formula & symmetry & case & functional & remark & migration barrier [eV] \\
\hline
ruthenium metal (Ru) & P6₃/mmc & exchange of a solute Mo atom with a neighboring Ru vacancy, 2.64 Å jump with fractional vector 0.33, 0.67, 0.5 & RPBE & not checked against measurements & 1.52 \\
Ta & Im-3m & jump of one solute Ge atom into a neighboring Ta vacancy, 2.86 Å jump with fractional vector 0.5, 0.5, 0.5 & RPBE & not checked against measurements & 0.33 \\
rhodium metal (Rh) & Fm3̄m & exchange of a solute Pt atom with a neighboring Rh vacancy, 2.69 Å jump with fractional vector 0, 0.5, 0.5 & RPBE & not checked against measurements & 1.56 \\
tungsten (W) & Im3̄m & exchange of a solute Mo atom with a neighboring W vacancy, 2.74 Å jump with fractional vector 0.5, 0.5, 0.5 & PBEsol & not checked against measurements & 1.64 \\
Al & Fm-3m & jump of one solute Zr atom into a neighboring Al vacancy, 2.83 Å jump with fractional vector 0, 0.5, 0.5 & PBEsol & not checked against measurements & 0.97 \\